HSE06 hybrid DFT gives the Zn_{Si}–Fe_{i} complex in diamond cubic silicon (charge 0, spin 2, about Cs symmetry, nucleus: Si with 3 Si at 2.34 to 2.35 Å, 1 Zn at 2.43 Å and 1 Fe at 2.74 Å, 2.74 Å from the atom with the most spin) (remark: the isotropic part lacks core polarization) a ²⁹Si Fermi contact term of -14.1 MHz and an axial spin-dipolar term b of the ²⁹Si A-tensor (A∥ = a_iso + 2b) of -1.41 MHz. PBEsol on HSE06 geometries gives C_{i} in 4H-silicon carbide (4H polytype, charge +1, spin 1/2, about C1 symmetry, nucleus: Si with 4 C at 1.82 to 1.87 Å, 1.82 Å from the atom with the most spin) (remark: the isotropic part lacks core polarization) a ²⁹Si Fermi contact term of -31.8 MHz and an axial spin-dipolar term b of the ²⁹Si A-tensor (A∥ = a_iso + 2b) of -4.37 MHz. HSE06 hybrid DFT gives the Ge_{Si}–F_{i} complex in alpha-quartz silica (charge 0, spin 1/2, about C1 symmetry, nucleus: Si with 4 O at 1.60 to 1.63 Å, 2.93 Å from the atom with the most spin) (remark: HSE06, which gave the structure, may spread the hole too far; the isotropic part lacks core polarization) a ²⁹Si Fermi contact term of 0.87 MHz and an axial spin-dipolar term b of the ²⁹Si A-tensor (A∥ = a_iso + 2b) of -0.60 MHz. DD-PBE0 on HSE06 geometries predicts that Au_{i} in beta-silicon nitride (No. 176) (charge -2, spin 1/2, about Cs symmetry, nucleus: Si with 4 N at 1.68 to 1.74 Å, 5.54 Å from the atom with the most spin) (remark: this charge is never the stable one; the isotropic part lacks core polarization) has a ²⁹Si Fermi contact term of -19.6 MHz and an axial spin-dipolar term b of the ²⁹Si A-tensor (A∥ = a_iso + 2b) of -1.06 MHz.